Computed values

With r2SCAN, we obtain for hexagonal Ba3Sc2TeO9 (space group P6_3mc) (remark: signs depend on the cell's orientation) an ionic contribution to the Pockels coefficient r13 of 0.95 pm/V, an ionic contribution to the Pockels coefficient r51 of -0.88 pm/V and an ionic contribution to the Pockels coefficient r33 of -0.21 pm/V. With r2SCAN, we obtain for sodalite-type Sr4Al6O12S (remark: signs depend on the cell's orientation) an ionic contribution to the Pockels coefficient r41 of 0.87 pm/V.